* breaking of the Si–C bond in Si(CH$_{2}$SiH$_{3}$)$_{2}$F-CH$_{2}$SiH$_{3}$ (model cluster for SiC or SiCO) by aqueous HF, extra explicit waters: 3, etchant: 1 M, mechanism: associative: ωB97M-V/SMD//B3LYP-D4 (remark: this method missed its lab check) Gibbs energy barrier at 25 °C (largest rise from the reactants or any minimum reached first) 164.6 kJ/mol, log10 of the Eyring rate per bond in s⁻¹ (25 °C, 1 mol/L of etchant) -16.1, log10 of the second-order Eyring rate constant per bond in L mol⁻¹ s⁻¹ (25 °C, dilute limit) -16.1
* gas-phase silylation WH2Cp2 + SiH2Cl2 → WH(SiHCl2)Cp2 + H2: ωB97X-D3(BJ) W-H distance (reacting bond in the first reactant) 1.70 Å, W-H Mayer bond order (reacting bond in the first reactant) 0.90, Hirshfeld charge on the W in the first reactant 0.17 e, H-Si distance (reacting bond in the second reactant) 1.47 Å, H-Si Mayer bond order (reacting bond in the second reactant) 0.94
* B_i at the (131) twin boundary in TiSi$_{2}$ (C54), 2.74 solute atoms per square nanometre, a-axis shortest, c-axis longest: r²SCAN shortest B-Si distance 1.91 Å, shortest B-Ti distance 2.27 Å, Bader charge of the B solute -2.45 e, expansion normal to the boundary, relative to the clean one 0.22 Å
* Ta$_{5}$Ni$_{4}$P$_{4}$ (tantalum nickel phosphide) (space group I4/m), r2SCAN-relaxed structure: HSE06 + Boltzmann transport with a constant mean free path (remark: the same calculation in r2SCAN missed its lab check) apparent carrier density from the size of the mean Hall coefficient at 295 K 2.01 ×10²² cm⁻³, Hall mobility at 295 K per nm of mean free path 1.22 cm²/(V s)
* Ru(0001) with 1 ML of H in fcc sites, N atom (in C10H31N5Ta, which has no bond to the surface; bonded to 2 C and Ta; N-C 1.44 to 1.45 Å, N-Ta 2.02 Å) of reacted Ta(NMe2)5 (turned into C10H31N5Ta (with H from the slab, with no bond to the surface)), coverage = 0.99/nm2: RPBE ΔSCF on r2SCAN+rVV10 geometries (remark: not checked against measurements; other products may be lower; the hole is probably overscreened in this small cell; a charge-transfer final state, so the main line may lie higher) core-level N 1s binding-energy shift (relative to N bonded to 2 C and Ta in gaseous Ta(NMe2)5, the mean over its unlike such atoms, after adding the adsorbate-free surface's work function) 1.39 eV
* Be/Si co-doped zinc-blende AlN (12.5% Be and 12.5% Si, as fractions of cation sites), 0 GPa, Al$_{36}$Be$_{6}$Si$_{6}$N$_{48}$ quasirandom supercell, single configuration: HSE06 on r2SCAN+rVV10 geometries (remark: this method missed its lab check) calculated band gap (counting any defect levels) 3.9 eV
* Co$_{2}$(CO)$_{8}$ on the bare CoSi$_{2}$(111) surface, terminated by a complete Si-Co-Si trilayer, intact molecule, surface coverage 0.91 nm^-2: rev-vdW-DF2 (remark: at best metastable, as a reacted form is lower in r2SCAN+rVV10) shortest bond from adsorbate C to surface Co 1.86 Å
* *CHNH → *HCN + *H over Co(0001): r2SCAN+rVV10//rev-vdW-DF2 (remark: not checked against measurements) reaction energy (each species adsorbed separately) -0.39 eV
* m-hafnia, Rh at an interstitial site ($\mathrm{Rh_{i}}$), charge -1, atom: Rh with 4 O at 2.02 to 2.50 Å and 5 Hf at 2.55 to 2.83 Å, part of the defect: r²SCAN Bader charge of Rh (ground state) -0.22 e
* gaseous Al(OH)3, name: trihydroxoaluminium: r2SCAN-D4//ωB97X-D3(BJ) (remark: not checked against measurements) vertical ionization energy 10.97 eV, adiabatic ionization energy 10.51 eV
* amorphous 5:1:3 indium-gallium-zinc oxide, In atom (bonded to 6 O at 2.10 to 2.31 Å), defect-free quenched configuration #2: LAK on r2SCAN geometries (remark: such values missed their lab check, which had only other elements; a learned potential made the glass) quadrupole coupling C_Q of ¹¹⁵In -98 MHz
* a single Mo adatom on Mo(110) under 1.5% of biaxial tension: transition-state theory on PBEsol with r2SCAN+rVV10's prefactor (remark: not checked against measurements) rate per path of hopping in the easiest direction (25 °C) 120 s⁻¹, rate per path of hopping in the easiest direction (100 °C) 14000 s⁻¹, rate per path of hopping in the easiest direction (250 °C) 2.9e+06 s⁻¹, rate per path of hopping in the easiest direction (400 °C) 5.7e+07 s⁻¹
* HZO (space group Pc), defect pair of a Zr monovacancy and H at an interstitial site ($\mathrm{V_{Zr}}$–$\mathrm{H_{i}}$), polar orthorhombic phase, Hf and Zr in alternate (001) planes, charge -3, atom: O with 1 H at 0.97 Å, 1 Hf at 2.14 Å and 1 Zr at 2.17 Å, 1.0 Å from the defect: r²SCAN Bader charge of O (ground state) -1.38 e, change in the Bader charge of O (from the perfect crystal) -0.06 e
* gaseous CoH⁻, quartet, anion of: cobalt monohydride: PBE0-D3(BJ)//ωB97X-D3(BJ) (remark: the doublet is spin-contaminated, so the true gap may differ much; a ground state's spin is unsure) electronic energy of the doublet relative to the quartet 0.30 eV
* near-interface Si dangling bond backed by three C, Al$_{2}$O$_{3}$ on 4H-SiC(0001), 0.9 Å into the 4H-SiC from interface 1, the Si face, (0001), of 4H-SiC against Al2O3, total charge 0, reaction: Si• + H2 → Si-H + H: r²SCAN (remark: one path at one site in one model; the H2 is bound to the site; the same calculation in HSE06 missed its lab check) energy of the initial state relative to the neutral dangling bond alone and H2 in the gas 0.86 eV, reaction energy from separated reactants to separated products 0.90 eV
* the reaction Al(iPr-amd)I* → AlI* + iPr-amd* on Al/Ni-terminated NiAl(110), iPr-amd: N,N'-diisopropylacetamidinate: RPBE//rev-vdW-DF2 (remark: a bond is so stretched that an adsorbate may be little more than its pieces; the saddle has no imaginary mode on a rigid slab; the barrier may be far too high, as the path may not begin at the reactant's lowest pose; DFT didn't follow the whole path) activation barrier from the adsorbed reactant 1.57 eV
* gas-phase reaction AlEt3(thf) → AlEt3 + THF, thf: tetrahydrofuran: a collision-limit estimate on CCSD(T)//PBE0-D3(BJ) (remark: not checked against measurements) log10 of an upper bound on the high-pressure rate constant in s⁻¹ (200 °C) 7.8, log10 of an upper bound on the high-pressure rate constant in s⁻¹ (300 °C) 9.7, log10 of an upper bound on the high-pressure rate constant in s⁻¹ (400 °C) 11.1
* NiSi (space group Pnma), off-center C on Ni's site: r²SCAN relaxation volume (192-site supercell) 1.0 Å³, distance from the defect atom to the nearest Si atom 1.89 Å, displacement of the C defect atom from the center of its site 0.91 Å, Bader charge of the C defect atom -2.67 e
* gas-phase dissociative ionization e⁻ + AlCl2(StBu) → AlCl(StBu)⁺ (rearranged) + Cl + 2 e⁻: ωB97M-V//ωB97X-D3(BJ) (remark: not checked against measurements) thermochemical threshold energy at 0 K 11.57 eV
* Cu-Al compound Cu$_{3}$Al (space group Pmmn), freestanding 0.21 nm (100) film, 1-atomic-layer slab, lattice constant a smaller than b, T = 300 K, I ∥ [010]: r²SCAN (remark: not checked against measurements) ballistic conductance per width (Fermi level shifted by -0.2 eV) 3.98 G₀/nm, ballistic conductance per width (Fermi level shifted by -0.1 eV) 3.85 G₀/nm, ballistic conductance per width (Fermi level shifted by +0.1 eV) 3.53 G₀/nm, ballistic conductance per width (Fermi level shifted by +0.2 eV) 3.37 G₀/nm
* gaseous SeMe(NHMe)⁻, doublet, in loosely held pieces, anion of: methyl(methylamido)selenium: ωB97X-D3(BJ) (remark: the ion is at best metastable) shortest Se-C distance 1.970 Å, Se-N distance 3.548 Å
* Re4/W(110), most stable configuration found, no reaction with the surface: r2SCAN+rVV10 (remark: this method missed its lab check) binding energy per atom against isolated adatoms (positive if bound) 0.15 eV, energy to detach one atom as an isolated adatom 0.43 eV, energy per atom relative to the bulk metal 0.86 eV, binding energy per atom against free atoms (positive if bound) 7.10 eV, energy to split into adsorbed clusters of 2 and 2 atoms 0.89 eV
* the gas-phase dissociative electron attachment e⁻ + SbH(NHMe)2 → Sb(NHMe)2 + H⁻: CCSD(T)//ωB97X-D3(BJ) (remark: not checked against measurements) thermochemical threshold energy at 0 K 2.04 eV
* InGaZnO$_{4}$ (amorphous), Ga atom (bonded to 4 O; 3.35 Å from the defect) at an O vacancy holding one H (charge -1; as H on metal; the missing O was bonded to 2 In and 1 Zn; nearest metals In at 1.9 Å, Zn at 2.2 Å, In at 2.2 Å, Ga at 3.3 Å and Ga at 3.6 Å): LAK on r2SCAN geometries (remark: such values missed their lab check; a learned potential made the glass; it may ionize in a larger cell; metals trap two of the electrons, and in HSE06 such forms are almost never as stable as charge +1; includes a lasting rearrangement of the glass) quadrupole coupling C_Q of ⁷¹Ga -11.4 MHz
* amorphous-phase AlF$_{3}$, reaction Al(PMe3)* + PMe3(g) → Al(PMe3)2* at a top Al atom (originally bonded to 5 F), A = 1.39 nm² per surface cell: ωB97M-V//r2SCAN+rVV10 (remark: not checked against measurements; a state may be metastable; one site of one small amorphous model) reaction energy of the ligand's uptake -1.09 eV
* bulk crystalline ZnO (space group P63mc), etch reaction ZnO(s) + 2 HCl(g) + PEt3(g) → ZnCl2(PEt3)(g) + H2O(g): RPBE//r2SCAN+rVV10 (remark: only r2SCAN+rVV10 has a lab check's verdict) overall reaction energy per atom removed -1.64 eV
* gas-phase reaction GeH3(NiPr2) → GeH4 + iPrN=CMe2: transition-state theory on r2SCAN-D4//PBE0-D3(BJ) (remark: not checked against measurements) log10 of the high-pressure rate constant in s⁻¹ (200 °C) -18.1, log10 of the high-pressure rate constant in s⁻¹ (300 °C) -12.6, log10 of the high-pressure rate constant in s⁻¹ (400 °C) -8.7
* reaction of the HF$_{2}$⁻ anion with SiF$_{3}$–SnH$_{3}$ (model compound for SiGeSn) that cleaves the Si–Sn linkage in water, 3 extra explicit H2O, [etchant] = 1 M, associative alternative to the lowest pathway found: PBE0-D3(BJ)/SMD//B3LYP-D4 (remark: this method missed its lab check; rough, as a constrained structure stands in for a saddle) Gibbs energy barrier at 25 °C (largest rise from the reactants or any minimum reached first) 28.1 kJ/mol
* diamond cubic Si (space group Fd-3m), As on Si's site next to a vacancy of Si, charge 0, spin 1/2, about Cs symmetry, nucleus: Si with 4 Si at 2.36 Å, 5.91 Å from the atom with the most spin: DD-PBE0 on HSE06 geometries (remark: the isotropic part lacks core polarization) isotropic ²⁹Si hyperfine coupling a -11.8 MHz, axial ²⁹Si hyperfine coupling b (A∥ = a + 2b) -1.93 MHz
* Zn solute atom at the Σ3 (112) symmetric tilt grain boundary about [1$\bar{1}$0] in fcc Cu, Cu-site substitution, d = 2.5 Å from the GB plane, GB area per solute 0.63 nm²: r²SCAN (remark: this method missed its lab check) segregation energy from a substitutional site in bulk Cu (negative if bound) -0.02 eV
* zinc-blende SiGe (space group F$\bar{4}$3m), Mn atom occupying a Si lattice site ($\mathrm{Mn_{Si}}$), ordered-alloy cell, N↑ − N↓ equivalent to 3 μB with defect charge 0 and 4 μB with defect charge -1: r2SCAN + one-dimensional multiphonon theory with HSE06 coupling (remark: may be a broken-symmetry spin state; from an extrapolated curve; other routes probably dominate; such values missed their lab check badly, and real capture can be far faster) direct multiphonon capture cross-section at 300 K (electron capture at charge 0) 7.1e-23 cm², direct multiphonon capture cross-section at 300 K (hole capture at charge -1) 3e-22 cm²
* Ba-Sn compound BaSn$_{3}$ (space group P6$_{3}$/mmc), r2SCAN-relaxed structure: r²SCAN ballistic conductance per area (across the (0001) plane) 0.652 ×10¹⁵ S/m², ballistic conductance per area (across the (10-10) plane) 0.186 ×10¹⁵ S/m², ballistic conductance per area (across the (11-20) plane) 0.190 ×10¹⁵ S/m², ballistic conductance per area (across the (10-11) plane) 0.516 ×10¹⁵ S/m²